compound & system & theory & remark & Co 2p3/2 binding energy (referenced to the Fermi level, calibrated to one measured line) [eV] \\
\hline
clean (0001) surface of cobalt & surface Co atom (bonded to 9 Co, and to 2 C and Co of the adsorbate; 0.2 Å above the adsorbate-free surface's top heavy atom; one of 2 alike) beside intact adsorbed CoCp2, θ = 1.19 nm⁻² & RPBE ΔSCF on r²SCAN+rVV10 geometries & its lab check passed, but had no case like this; partly dissociated, with a bond stretched by over 18%; its calibration, in a metal, may not carry over; at best metastable, as a reacted form is lower; about the mean of a spin-split line & 778.15 \\